First-principles data

At the vdW-DF3-opt1 level, Sc2CF2 (P-3m1) shows an electron band mass of 0.59 m0. According to r2SCAN meta-GGA, a (11-20) thin film of PdNi (about 8 Å thick) has an E_vac − EF of 4.57 eV. At the r2SCAN+rVV10 level, neutral lead on the barium site in Ba2PbRuO6 (I4/m, tetragonal) (30-atom cell, from the pure elements) (remark: doubtful: it includes the strain energy of another functional's geometry) shows an energy of formation of 4.50 eV. According to DFT (PBEsol), SrReO3 (C2/m, monoclinic) has an electron band mass of 1.79 m0. According to r2SCAN meta-GGA, Pt4Cu5Al(001) surface (P-1, triclinic) (11.5 Å film) has a surface energy γ of 1.90 J m⁻². According to DFT (PBEsol), Mg4Cd4S2AsTe5 (C2) (far pair) has a pair interaction energy E_int (negative values indicate attraction) of -0.038 eV. At the r2SCAN+SOC level, a neutral Ca vacancy in Ca2HfIr3 (P63/mmc) (36-atom cell, from the pure elements) (remark: doubtful: it includes the strain energy of another functional's geometry) shows an energy of formation of 2.12 eV. At the HSE12 level, scandium substituting for titanium in Ti2Co3Ni (R-3m, rhombohedral) (1 in 8) (remark: doubtful: the cells may be in different spin or electronic states, so their differences needn't come from the stated change) shows a density of states within about 0.4 eV of the Fermi energy of 0.392 states/eV per atom. At the HSEsol level, an isolated sheet of ZrPt2Se5Te (Cm, monoclinic) (2 layers) shows a calculated bandgap energy of 1.02 eV. At the MACE-MPA-0 (machine-learned potential) level, TaMn3Ni12 (P4/mmm, tetragonal) shows a compression modulus of 201 GPa. According to r2SCAN meta-GGA, neutral indium on the aluminum site (site 4 of 4) in In2Al2N3Sb (Pm, monoclinic) (32-atom cell) has a density of states within about 0.4 eV of the Fermi energy of 0.117 states/eV per atom. According to r2SCAN+rVV10, NiRh7Pd2 (C2, monoclinic) has a magnetization M of 0.34 Bohr magnetons per atom. At the BLYP level, a neutral carbon interstitial in Fe4NiGa2 (R-3m, rhombohedral) (28-atom cell) shows a density of states within about 0.4 eV of the Fermi energy of 0.564 states/eV per atom, a degree of spin polarisation around EF of -14.13 % and a max. atomic spin moment ms of 2.473 Bohr magnetons. At the r2SCAN+SOC level, the (11-20) surface of Sc2InS (R3m) (3.5 Å film) shows a surface energy γ of 1.11 J m⁻². At the r2SCAN meta-GGA level, the (11-20) surface of corundum-type V2O3 (R-3c) (4.8 Å film) shows a magnetization M of 0.80 Bohr magnetons per atom. According to r2SCAN+rVV10+SOC, a neutral boron-site vacancy in Ba2Pd6AuB (R-3m, rhombohedral) (40-atom cell, from the pure elements) (remark: doubtful: it includes the strain energy of another functional's geometry) has an energy of formation of 1.75 eV.